DFT results

Cu$_2$GaAlO$_4$ in C2/m; DFT (PBE); volume: 10.9 A^3/atom
PdPtSbPb in P3m1; DFT (PBE); volume: 22.5 A^3/atom